RPBE//rev-vdW-DF2 predicts that CHCHC(O)CHCHCCH adsorbed on Mo(110) (remark: the same calculation in rev-vdW-DF2 missed its lab check) has a formation energy E_f with respect to gaseous CH₄, H₂O and H₂ of 7.39 eV.
DD-r2SCAN gives iron substituting for aluminum in sapphire (alumina) (net magnetization 4 μB (q = +1), 5 μB (q = 0), metastable geometry for q = +1) (remark: from an extrapolated curve; such barriers missed their lab check, and real ones can be far lower) a classical barrier for hole capture at charge state 0 (configuration-coordinate diagram) of 0.03 eV.
transition-state theory on rev-vdW-DF2//r2SCAN+rVV10 predicts that H2O adsorbed on a full inhibitor layer of 2,2,6,6-tetramethyl-3,5-heptanedione (enol) (bound by Hthd → C11H19O2* + ½ H2; 1.3 per nm²) on clean W(110) (A = 1.48 nm² per cell) (remark: r2SCAN+rVV10 missed its lab check on layers' densities and losses) has an Arrhenius activation energy of molecular desorption at 250 °C of 0.45 eV, a log10(k_des/s⁻¹) for molecular desorption at 150 °C of 10.2, a log10(k_des/s⁻¹) for molecular desorption at 250 °C of 11.3, a log10(k_des/s⁻¹) for molecular desorption at 350 °C of 12.0 and a log10(k_des/s⁻¹) for molecular desorption at 450 °C of 12.4.
r2SCAN with semicore states predicts that an O atom (bonded to 1 In, 1 Ga and 1 Zn at 1.92 to 2.08 Å) in amorphous InGaZnO4 (cooled at 270 K/ps) (defect-free, quenched sample 8) (remark: such values missed their lab check; a learned potential made the glass) has a C_Q (e²qQ/h) of ¹⁷O of 3.93 MHz.
r²SCAN gives titanium substituting for germanium in rutile germanium dioxide in P4₂/mnm, No. 136 (total magnetization (μB): 0 for q = 0, 1 for q = -1) (remark: one charge would lose its carrier to a band; this method missed its lab check) an acceptor ionization energy (0/1−) of 2.95 eV and a trap depth E_c − E_t (0/1−) of -0.44 eV.
r2SCAN-D4/SMD//B3LYP-D4 gives the aqueous cleavage of the Si-O bond of SiF3-OB(OH)2 (a cluster model of borosilicate glass) by water (helped by H3PO4) (3 further explicit waters, etchant at 1 mol/L, associative path) (remark: this method missed its lab check; in ωB97M-V/SMD it lies below a neighboring minimum, so is no barrier from that side) a Gibbs free energy of the second transition state (H transfer) relative to the separated reactants at 25 °C of 8.0 kJ/mol and a free energy of the H-transfer transition state TS3 relative to the isolated reactants at 25 °C of 24.2 kJ/mol.
ωB97M-V//PBE0-D3(BJ) gives gaseous MoO2 an energy of the broken-symmetry singlet relative to the triplet of 22.9 kJ/mol.
HSE06 on r2SCAN+rVV10 geometries gives monoclinic (P21/c) Hf0.5Zr0.5O2 with La on 6.25% of the cation sites and compensating vacancies on 1.56% of the O sites (clamped to the polar phase's (111) plane at 0% biaxial strain, in its own lowest orientation, one quasi-random Hf15Zr15La2O63 cell) (remark: not checked against measurements; the monoclinic phase is strongly distorted) a total energy difference with respect to the Pca2_1 ferroelectric film of 76.2 meV per formula unit.
optB88-vdW//rev-vdW-DF2 predicts that the dissociation of adsorbed RuCl₂(CO)₂ into adsorbed RuCl(CO)₂ and Cl on Ru(0001) (remark: the same calculation in rev-vdW-DF2 missed its lab check) has an activation energy from the adsorbed reactant of 0.12 eV.
DD-RSH-CAM predicts that Sn on C's site in 4H-SiC in P63mc (on the 2b site with 4 Si neighbours at a mean 1.88 Å) has a photoluminescence linewidth at 300 K for recombination of a conduction-band electron with the defect in charge state +1 of 0.44 eV.
r²SCAN gives carbon substituting for gallium in α-gallium oxide (q = +1, with off-site relaxation of the carbon atom) an on-site force constant of C along the softest direction of 22.8 eV/Å², a C self-force constant in the principal direction of intermediate stiffness of 64.6 eV/Å² and an on-site IFC of C (stiffest axis) of 64.6 eV/Å².
r²SCAN gives fcc Ir Σ11 (113)[11̄0] symmetric tilt grain boundary containing N solute (A = 0.86 nm² per solute) (remark: not checked against measurements) a solute segregation energy at the fracture surface, lowest-energy site of both surfaces, relative to an interstitial site in bulk Ir (negative means attraction to the surface) of -3.38 eV.
r2SCAN+rVV10 gives an unsupported (0001) nanosheet of 3 cation layers taken from the wurtzite polymorph of ZnO (P6_3mc) (2×2 supercell, 2 F⁻ adsorbed on the positive surface and as many H⁺ on the negative surface per 36 Å² cell) (remark: not checked against measurements) a specific surface energy (mean of both faces, relative to the crystal and free HF at 0 K) of 0.45 J/m2 and a total energy referenced to the bulk P63mc wurtzite crystal and isolated HF molecules (T = 0 K) of 168.5 meV per cation.
HSE06 predicts that a Ge dangling bond (backed by two Si and one Ge) with added H near the interface of SiO2 on relaxed Si0.5Ge0.5(001) (0.5 Å from interface 2 on the Si₀.₅Ge₀.₅ side) (remark: one site in one model; a lower structure may be missing; this method missed its lab check) has a defect passivation energy with a reservoir of H₂ molecules and a mid-gap Fermi level in Si₀.₅Ge₀.₅ (negative for an exothermic reaction) of -0.70 eV.
scalar-relativistic CCSD(T) predicts that an isolated system of one neutral magnesium atom and one neutral tantalum atom (lowest-energy state found, with respect to the isolated atoms) (remark: not checked against measurements; lacks spin-orbit coupling, which matters here; less sure, as one determinant describes the pair poorly) has an energy relative to the separated atoms at R = 2.2 Å of 1.329 eV.
ωB97M-V//ωB97X-D3(BJ) predicts that the electron-attachment-induced fragmentation of vapor-phase CHBrI₂ into CHI₂⁻ and neutral Br (remark: not checked against measurements) has a 0 K thermochemical threshold energy of 0.55 eV.
scalar-relativistic r2SCAN predicts that an isolated pair of neutral Ge and Zr atoms (lowest electronic state found, spin-unrestricted) has a number of unpaired electrons (n_α − n_β) at r = 0.7 Å of 2, a number of unpaired electrons (n_α − n_β) at r = 0.8 Å of 2, a number of unpaired electrons (n_α − n_β) at r = 0.9 Å of 2, a number of unpaired electrons (n_α − n_β) at r = 1 Å of 2, a number of unpaired electrons (n_α − n_β) at r = 1.1 Å of 2 and a number of unpaired electrons (n_α − n_β) at r = 1.2 Å of 2.
harmonic transition-state theory on optB88-vdW//rev-vdW-DF2 gives the reaction Mo(N(CH3)2)N* → Mo(N(CH3)2)* + N* on Mo/N-terminated β-Mo2N(001) (remark: the same calculation in rev-vdW-DF2 missed its lab check on barriers) a log10 of the forward rate coefficient in s⁻¹ at 200 °C of 0.3, a log10 of the forward rate coefficient in s⁻¹ at 300 °C of 2.5, a log10 of the forward rate coefficient in s⁻¹ at 400 °C of 4.1 and a base-10 logarithm of the per-site reverse rate constant in s⁻¹ at 300 °C and unit coverages of 6.3.
HSE06 + transition-state theory with r2SCAN prefactors predicts that an O vacancy holding one H in amorphous In-Ga oxide (In:Ga = 1:5) (mean over sites) (remark: a learned potential made the glass; not checked against measurements) has a log10(rate/s⁻¹) at T = 100 °C, metal-bound H hopping to another metal by the lowest-barrier path, charge +1 of -6.5, a log10(rate/s⁻¹) at T = 250 °C, metal-bound H hopping to another metal by the lowest-barrier path, charge +1 of -0.9 and a log10(rate/s⁻¹) at T = 400 °C, metal-bound H hopping to another metal by the lowest-barrier path, charge +1 of 2.2.
DD-RSH-CAM predicts that molybdenum substituting for aluminum in aluminum nitride has a photoluminescence linewidth at 300 K for recombination of a valence-band hole with the defect in charge state 0 of 0.65 eV.
B3LYP-D4/C-PCM gives the first transition state in the aqueous cleavage of the Si-Si bond of Si(SiH3)2(OH)-SiH3 (a cluster model of silicon) by F⁻ (2 further explicit waters, etchant at 1 mol/L, associative path; at this point: Si-F forms) a d(Si–Si) for the bond to the leaving group of 2.351 Å, an imaginary-mode frequency ν_i (magnitude) of 107 1/cm, a forming Si–F bond distance of 2.153 Å and a bond angle between the attacking and departing groups of 80 °.
r2SCAN on r2SCAN+rVV10 geometries predicts that intact adsorbed AlMe2Cl on bare CoSi2(111), ending in a Si-Co-Si trilayer (coverage 0.91 per nm²) (remark: at best metastable, as a reacted form is lower) has a work function Φ of the adsorbate/substrate system of 5.16 eV.
HSE06 on r2SCAN geometries predicts that ZnO (P63mc) with Ga on 2.78% of the Zn sites (1.2×10²¹ cm⁻³) (periodic array of neutral dopants, at the undoped r2SCAN lattice, no spin-orbit coupling) (remark: this method missed its lab check) has a Fermi level position above the VBM of 3.549 eV, a blue shift of the absorption edge of 1.180 eV, an optical effective mass of electrons m*_opt of 0.436 mₑ and a bare plasma frequency ω_p of 1.93 eV.
HSE06+rVV10 on r2SCAN+rVV10 geometries predicts that single Ir adatom on a free-standing pristine 1H-WSe₂ monolayer (remark: the same calculation in r2SCAN+rVV10 missed its lab check) has a depth of the deepest binding site below the free-atom energy (positive if bound) of 2.55 eV and a transition-state energy relative to the isolated atom, for passage through the sheet of -1.14 eV.